DFT results

Within DFT (PBEsol), Nb2SeS (space group Cm, monoclinic) (biaxial ε_∥ = +1%, (001) plane) is found to have a volume per atom of 16.5 Å³ per atom. Within DFT (r2SCAN), CoNi3Ge2 (space group P4mm, tetragonal) ((001) biaxial strain, ε_∥ = +2.4%, ε_⊥ = 0) is found to have an average nearest-neighbor distance of 2.335 angstrom, a d_min(Co–first shell) of 2.305 angstrom and a maximum first-shell bond length around cobalt of 2.750 angstrom. Within DFT (PBEsol), NaSrPbNbO6 (space group F-43m) (remark: doubtful) is found to have a m_h* (harmonic average over directions) of 1.451 m0. Within MACE-MPA-0 (machine-learned potential), Tl2Mn3Se4 (space group Fmmm, orthorhombic) (remark: not the ground state; doubtful: it relaxed to a cell whose proportions differ from the given one's by over 8%; without LO-TO splitting) is found to have a highest Γ-point phonon frequency of 263 1/cm. Within GW (G₀W₀@r2SCAN), cinnabar (mercuric sulfide) (space group P3221, trigonal) is found to have a computed E_g^dir of 2.825 eV. In experiments on HgS (P3221), the band gap is 2.0 eV (red form). Within SOGGA11, La4CoBiSb (space group Amm2, orthorhombic) ([100] axis strained uniaxially by +3%) is found to have a computed band gap E_g of 0.00 eV. Within HSE06+D3, Sr2TeBr2 (space group R-3m, rhombohedral) is found to have a computed band gap E_g of 3.70 eV. Within DFT (PBEsol), Ge3Si3N8 (space group R3, rhombohedral) is found to have a ΔE_f of -0.65 eV atom⁻¹.